{"formula": "a shorted capacitor of tetragonal (P42/nmc) ZrO2 (100) between Ir(110) electrodes", "case": "8 cation planes thick, clamped to the polar phase's lattice, pseudocubic indices, fourfold axis in the plane along the polar phase's long axis, fcc Ir strained to fit the film, abrupt single-domain model", "xc": "PBEsol with a finer k-mesh on r²SCAN+rVV10 geometries", "remark": "not checked against measurements", "energy relative to the same capacitor with the film in the polar phase [meV per formula unit]": 37}
{"formula": "shorted MIM capacitor with Rh(110) electrodes and a tetragonal (P42/nmc) Hf0.5Zr0.5O2(100) dielectric", "case": "8 cation planes thick, ordered alloy, clamped to the polar phase's lattice, pseudocubic indices, fourfold axis in the plane along the polar phase's long axis, fcc Rh strained to fit the film, abrupt single-domain model", "xc": "LDA on r²SCAN+rVV10 geometries", "remark": "not checked against measurements; the film didn't stay uniform, so its phase and any polarization are only the starting ones", "energy relative to the same capacitor with the film in the polar phase [meV per formula unit]": 70}